With DFT-PBEsol, we obtain for ZnGa2ZrN4 in I-4 a polycrystalline shear modulus in the Voigt-Reuss-Hill approximation of 62.25 GPa, an aggregate Young's modulus Y (VRH) of 166.3 GPa, a C11 of 230.2 GPa, a C12 of 144.0 GPa and a C13 of 143.6 GPa.
With DFT-PBEsol, we obtain for ScTiAu2 in P4/mmm a magnetization M of 0.15 μB per atom.
Calculations on tetragonal Os3 V2 in I4/mmm, #139 with DFT-PBEsol yield a frequency of the lowest Γ-point optical mode (negative values denote imaginary frequencies) of 61.10 cm^-1.
Calculations on tetragonal Rh1 Sn2 in I4/mcm, #140 with DFT-r2SCAN yield a frequency of the lowest Γ-point optical mode (negative values denote imaginary frequencies) of 88.76 cm^-1.
Calculations on hexagonal Cu1 Ga1 Zr1 in P6̄m2, #187 with WC yield a D(E) averaged from about 0.4 eV below to about 0.4 eV above EF of 0.477 states/eV per atom.
Calculations on BeAl2SiN4 in I-42m with DFT-HSE06 yield a calculated band-gap energy of 4.71 eV.
With r²SCAN+D3(BJ), we obtain for trigonal Hf1 Te6 Ti2 in P3̄1m, #162 ((0001)-plane biaxial strain: -3%) a cell parameter a of 6.469 Å, a lattice constant c of 6.794 Å, a theoretical density of 7.013 g/cm³, an average nearest-neighbor distance ⟨dNN⟩ of 2.770 Å, a smallest first-neighbour distance of hafnium of 2.827 Å and a maximum first-shell Hf–neighbour separation r_max of 2.827 Å.
Calculations on trigonal As4 Ba3 Cu2 Mg2 in P3̄m1, #164 with DFT-PBEsol yield a frequency of the lowest Γ-point optical mode (negative values denote imaginary frequencies) of 47.30 cm^-1.
Calculations on monoclinic B1 In4 N1 P4 in Cm, #8 with DFT-r2SCAN yield a formation energy per atom of -0.15 eV per atom.
Calculations on orthorhombic Nb1 Rh4 Sn2 V1 in Cmmm, #65 with PET-OMat-S (machine-learned potential) (remark: not the ground state) yield a shear sound speed (polycrystalline) of 2.644 km/s and an elastic Debye temperature θD of 350.2 K.
With DFT-PBEsol, we obtain for rhombohedral Al2 In2 P1 Sb3 in R3m, #160 (biaxially strained by -3% in the (0001) plane, cell otherwise fixed) (remark: without LO-TO splitting) a highest optical phonon frequency at Γ of 423 cm^-1.
Calculations on SnTiSe2Te2 in P2/m with optB88-vdW yield a D(E) averaged from about 0.2 eV below to about 0.2 eV above EF of 0.395 states/eV per atom.
With DFT-HSE06, we obtain for orthorhombic As3 Ga3 In1 Sb1 in Amm2, #38 a calculated band-gap energy of 0.58 eV.
With rSCAN, we obtain for tetragonal Ag2 Ge1 Si1 Sr2 in P4mm, #99 a D(E) averaged from about 0.2 eV below to about 0.2 eV above EF of 0.544 states/eV per atom.
With evGW0@r²SCAN, we obtain for trigonal As2 B3 Sb1 in P3m1, #156 (biaxially strained by -2.25% in the (101̄0) plane, cell otherwise fixed) a calculated band-gap energy of 1.12 eV.
Calculations on InCl2Br in C2/m with HSE06+D3 yield a frequency of the lowest Γ-point optical mode (negative values denote imaginary frequencies) of 54.69 cm^-1.